First-principles data

Formula, Symmetry, System, Method, Remark, Result
V5S3Se, I4/m, random alloy, DFT-r2SCAN, -, volume 16.3 Å³ per atom
AuSe4Te, C2/m, -, r2SCAN+rVV10, -, layer thickness between outermost nuclei 2.36 Å; layer spacing in the crystal 3.85 Å; shortest contact between layers 3.27 Å
Ni2Sc3Si3, Cmcm, "V_{Sc}^{0} defect, site 4c at 0 0.14 0.25, Sc-rich", DFT-r2SCAN, -, unrelaxed formation energy 3.65 eV; change of net moment 0.0 μB
γ-N4Si3, -, N_{i} defect, r2SCAN with HSE06 band edges, further charges may be stable, emission width at 300 K (hole capture at charge -1) 0.73 eV
N2O3Ti3, Cm, "N_{i} defect, in equilibrium with the phases into which the crystal would decompose", r2SCAN with HSE06 band edges, -, formation energy with Fermi level at valence band top (charge +5) -6.40 eV; formation energy with Fermi level at valence band top (charge +4) -4.35 eV; formation energy with Fermi level at valence band top (charge +3) -2.97 eV; formation energy with Fermi level at valence band top (charge +2) -1.27 eV; formation energy with Fermi level at valence band top (charge 0) 1.69 eV; formation energy with Fermi level at valence band top (charge -1) 3.36 eV
Ba2H3NO6(20-21) surface, P-62m, half a plane of OH termination above O, DFT-r2SCAN, -, surface energy 0.58 J/m²
hexagonal GeO2, -, V_{Ge}–P_{Ge} center, PBE0, P_Ge–v_Ge(-3) may not be converged; P_Ge–v_Ge can rearrange into a lower defect, transition level above valence band (-1/-3) 4.65 eV
C6Hf5Ta, C2/m, "pair of Hf_Ta and Ta_Hf antisite defects, charge: 0", DFT-r2SCAN, -, energy to exchange two nearby atoms 0.08 eV
O8SiZr3, I-42m, small hole polaron, DFT-r2SCAN, -, trapping energy 0.48 eV; level above valence band 1.40 eV; distortion energy 0.92 eV; hopping barrier 0.19 eV
Al2ErGe2(10-10) surface, P-3m1, half a plane of Er termination above AlGe, DFT-r2SCAN, -, surface energy 1.10 J/m²
Lu4O12Zr3(1-32) surface, P1, "O termination above Lu4Zr3O11, from the bulk band edges", DFT-r2SCAN, -, ionization energy 5.85 eV
monoclinic LaO4V, -, Cr_{V} defect, r2SCAN with HSE06 band edges, "Its formation energy is below zero at every Fermi level, so either the crystal takes up this defect in bulk, or a competing phase that would limit it isn't listed", unpaired electrons (charge +1) 0.00; unpaired electrons (charge 0) 1; unpaired electrons (charge -1) 2